Computed values

| Crystal | Space group | Case | Theory | Remark | Result |
|---|---|---|---|---|---|
| Pt2Si | I4/mmm | +1.6% biaxial strain in the (110) plane | PET-MAD-S 1.6 (machine-learned potential) | doubtful | lowest optical phonon at the zone centre (negative if imaginary) 137.9 cm⁻¹ |
| ZrTiCN | P4/mmm, tetragonal | +3% [100] uniaxial strain | DFT-r2SCAN | without LO-TO splitting | highest zone-center phonon frequency 588 cm⁻¹ |
| ordered Hf0.75Zr0.25 | Pmm2, orthorhombic | - | DFT-r2SCAN | - | density of states within about 0.2 eV of the Fermi level 0.682 states/eV per atom; mean Fermi velocity 3.907 10⁵ m/s |
| TaHfS2Se2 | - | atomically thin sheet | DFT-r2SCAN | - | density of states within about 0.2 eV of the Fermi level 0.340 states/eV per atom |